DFT results

With PET-MAD-S 1.6 (machine-learned potential), we obtain for the aluminum indium gallium antimonide AlInGa6Sb8 (F-43m) (under an applied pressure of 0.5 GPa) a V/N of 29.4 Å³ per atom.
Calculations on ordered Sc0.5Al0.5N (P3m1) with GW (G₀W₀@PBE) yield a computed E_g^dir of 4.471 eV.
Calculations on ordered CaI0.25Br1.75 (Cm) with DFT (PBE) (remark: doubtful: it includes the strain energy of another functional's geometry) yield a heat of formation of -2.09 eV atom⁻¹.
Calculations on the rubidium platinum palladium fluoride Rb4PtPdF12 (R-3m) with PET-MAD-S 1.6 (machine-learned potential) yield a lowest zone-centre optic mode frequency (negative when imaginary) of 35.37 cm-1.
Calculations on C4 Ge4 Si7 Zr1 (P3m1) with GFN1-xTB (tight binding) yield a DOS near E_F (about ±0.4 eV) of 0.415 states/eV per atom.
Calculations on the lead germanide PbGe (P63mc) with rev-vdW-DF2 yield a V/N of 33.4 Å³ per atom.
Calculations on the lead zirconium titanium oxide Pb2ZrTiO6 (P4mm) (uniaxial strain ε = -0.8% along [100]) with DFT (PBEsol) yield a lattice parameter c of 4.287 Å, a calculated density of 7.983 g/cm^3, an average nearest-neighbour interatomic distance of 2.036 Å, a shortest Ti nearest-neighbour distance of 1.758 Å, a maximum first-shell bond length around titanium of 1.959 Å and an average transverse strain of 0.305 %.
With DFT (PBEsol), we obtain for the yttrium scandium gallium nitride YScGaN3 (Imm2) a lattice parameter a of 3.194 Å, a b-axis lattice constant of 4.661 Å, a lattice parameter c of 9.490 Å, a calculated density of 5.773 g/cm^3 and an average nearest-neighbour interatomic distance of 2.190 Å.
With MACE-MPA-0 (machine-learned potential), we obtain for C1 N2 Nb2 Ta1 (P3m1) ((0001) plane strained biaxially by +0.5%) a total energy per atom referenced to zero strain of 1.168 meV atom⁻¹ and a ⟨σ_∥⟩ (tension positive) of 3.330 GPa.
Calculations on RuCoCu2 intermetallic (Fm-3m) with DFT (PBE) yield a V/N of 12.5 Å³ per atom.
With DFT (PBE), we obtain for Y4PO4Cl (P2/m) a calculated density of 4.735 g/cm^3, an average nearest-neighbour interatomic distance of 2.370 Å, a lattice parameter a of 6.614 Å, a b-axis lattice constant of 3.833 Å, a lattice parameter c of 6.724 Å and a cell angle beta (conventional cell) of 90.74 °.
Calculations on rutile-type SiO2 with DFT (PBEsol) (remark: doubtful: it includes the strain energy of another functional's geometry) yield an energy difference ΔE with respect to the I-42d phase of 66.68 meV atom⁻¹.
With DFT (PBE), we obtain for a two-dimensional structure of S1 Se1 Sn1 (in-plane strain: +1.5%, biaxial) (remark: doubtful) an electron affinity (EA) of 5.19 eV.
With DFT (r2SCAN), we obtain for CuIn2 intermetallic (P-3m1) a lowest zone-centre optic mode frequency (negative when imaginary) of 57.61 cm-1.
With DFT (PBEsol), we obtain for CuCoNi2Al4 intermetallic (Pmmm) (+2% strain along [010], no Poisson relaxation) a DOS near E_F (about ±0.2 eV) of 0.465 states/eV per atom, a total energy per atom referenced to zero strain of 3.038 meV atom⁻¹ and a uniaxial normal stress (compression negative) of 4.093 GPa.
Calculations on WCoPtNi intermetallic (Pmmm) ((001) plane strained biaxially by -0.8%) with MACE-MPA-0 (machine-learned potential) yield a V/N of 13.1 Å³ per atom.
With DFT (PBE), we obtain for the cesium lanthanum hafnium oxide CsLaHf2O6 (P4/mmm) a V/N of 14.5 Å³ per atom.
Calculations on the vanadium ruthenium silicide VRuSi (P-62m) with DFT (PBE) yield a net magnetic moment μ of 0.31 μB per atom.
With rSCAN, we obtain for C54 TiSi2 (Fddd) ((001) plane strained biaxially by +2%) a DOS near E_F (about ±0.2 eV) of 0.329 states/eV per atom.
Calculations on CaC2-type BaO2 with TPSS yield a computed energy band gap of 2.42 eV.
With DFT (PBEsol), we obtain for AlB3As4 (P-43m) (-4.5% biaxial strain in the (001) plane, other dimensions held) a hole effective mass (harmonic mean over directions) of 0.263 m₀, a total energy per atom referenced to zero strain of 61.66 meV atom⁻¹ and a ⟨σ_∥⟩ (tension positive) of -14.89 GPa.
With GFN1-xTB (tight binding), we obtain for ordered Ge0.125Sn0.875 (P-43m) (uniaxial strain ε = +0.8% along [110]) a total energy per atom referenced to zero strain of 0.393 meV atom⁻¹ and a uniaxial normal stress (compression negative) of 0.441 GPa.
When P1 Se3 Sn1 (P21/c) is measured, the band gap is 1.73 eV (single crystal). With HSE06@PBE, we obtain for P1 Se3 Sn1 (P21/c) a computed energy band gap of 1.91 eV.
With PET-OMat-S (machine-learned potential), we obtain for MnFeNi6 intermetallic (P4/mmm) a c44 of 134.1 GPa.